revTPSS gives Hg incorporated on the Al sublattice (site 4 of 4) in Al4N2PAs in R3m, No. 160 (1 in 16) a density of states within about 0.4 eV of the Fermi energy of 0.099 states/eV per atom.

HSE predicts that Sn incorporated on the Al sublattice (10-fold site) in NiAl5 in I4/mcm, No. 140 (1 in 40) has a density of states within about 0.4 eV of the Fermi energy of 0.230 states/eV per atom.

BEEF-vdW gives Fe incorporated on the Mn sublattice in MnCo2Al4 in R-3m, No. 166 (1 in 6) a density of states within about 0.4 eV of the Fermi energy of 0.512 states/eV per atom, a spin polarization near the Fermi level of 10.67 %, a M_tot per cell of 0.501 Bohr magnetons and a largest single-site spin moment (m_max) of 2.759 Bohr magnetons.

r²SCAN predicts that Ag substituting for Ir (next to 4 Ir and 4 Ni) in La2Ir5Ni5 in Pmmm (10% Ag) has a density of states within about 0.4 eV of the Fermi energy of 0.904 states/eV per atom.